Simulation summary

When a free-standing (001) film of 6 cation layers cut from tetragonal (P42/nmc) HfO2 (indexed on a 3.6 × 3.6 × 5.2 Å cell, with 2 H2O taken up on each face per 25 Å² cell) is calculated with LDA on r2SCAN+rVV10 geometries (remark: not checked against measurements), the energy of the crystal that it was cut from relative to the bulk monoclinic (P21/c) phase is 114.6 meV per cation.

We ran LDA on r2SCAN+rVV10 geometries on a free-standing (011) slab of polar orthorhombic (Pca21) Hf0.5Zr0.5O2 with 8 cation layers (polar axis c, Hf and Zr in alternate planes, with 2 × (O replaced by 2 F) on each face per 37 Å² cell) (remark: not checked against measurements) and found that its energy of the crystal that it was cut from relative to the bulk monoclinic (P21/c) phase is 43.3 meV per cation and its vacuum level at the polarization's positive face minus that at its negative face is -1.48 eV.

We ran r2SCAN on r2SCAN+rVV10 geometries on a free-standing (010) film of 5 cation layers cut from polar orthorhombic (Pca21) ZrO2 (polar axis c, bare) (remark: not checked against measurements) and found that its energy of the crystal that it was cut from relative to the bulk monoclinic (P21/c) phase is 50.0 meV per cation.